Formula, Space group, System, Functional, Remark, Result
La2YFe9, R-3m, "neutral Fe vacancy (site 2 of 3), 36-atom cell, from the pure elements", DFT-PBEsol, -, formation energy 1.57 eV
SrPd5Bi2, -, "(001)-oriented film, approximately 12 Å thick, indexed in the ordered unit cell, with As on the outermost Bi sites", AM05, -, calculated band gap 0.00 eV
MoPd2Ge3, #26, "neutral point defect Mo_Pd (5-fold site), vs. pure elements, 24 atoms/cell", MS0, doubtful: it includes the strain energy of another functional's geometry, formation energy 2.40 eV
rhombohedral perovskite BiAlO3, -, "point defect Ag_Al, 1 in every 8 substituted", evGW0@r2SCAN, -, calculated gap between filled and empty levels 2.371 eV